DFT results

At the r2SCAN, from the optical spectrum level, AlB2-type TiB2 (wavelength: 633, thickness: 10) shows a Drude plasma energy ħω_p of 3.73 eV.
According to r2SCAN, from the optical spectrum, Zr2B (R-3m) has a Drude plasma energy ħω_p of 3.67 eV.